Task: estimate the GGA-PBEsol result for a neutral Br vacancy in Mg2AsBr (R3m) (28-atom cell).
Answer: mean outward displacement of first-shell atoms from the defect site -0.157 Å and largest host-atom relaxation distance 0.207 Å

Task: estimate the LDA result for the (111) surface of Ni (Fm-3m) (9.9 Å film).
Answer: density of states within about 0.2 eV of the Fermi energy 1.678 states/eV per atom, degree of spin polarisation around EF -80.60 % and highest spin magnetic moment among all atomic sites 0.714 μ_B

Task: estimate the MS2 result for the (10-11) surface plane of GaAlO3 (R-3) (8.1 Å thin film) (remark: doubtful: it includes the strain energy of another functional's geometry).
Answer: γ_surf 2.20 J/m2

Q: What does HSEsol give for the (100) surface of Zn5Se4Te (I-4m2) (6.1 Å film)?
A: The electron affinity (EA) is 3.51 eV.

Q: What does r²SCAN give for Ga4AlP2As3 (R3m) (remark: doubtful)?
A: The conduction-band effective mass is 0.13 m₀.

Q: What does GGA-PBEsol give for Te replacing I (TeI) in a sheet of ZrPI (Te doping level: 6.25%) (remark: doubtful)?
A: The E_vac − EF is 6.28 eV.

Q: What does GGA-PBEsol give for As replacing S (AsS) (site 5 of 7) in W2Mo2S7Te (P3m1) (substitution level 1/21) (remark: doubtful: it includes the strain energy of another functional's geometry)?
A: The substitution energy E_sub is 2.14 eV.

As measured, TiO2 (rutile, P42/mnm) has a mean surface energy of 2.2 J/m² (calorimetry).
Q: What does SevenNet-0 (machine-learned potential) give for the (10-11) surface plane of TiO2 (P6_222) (7.8 Å thin film)?
A: The γ_surf is 0.31 J/m2.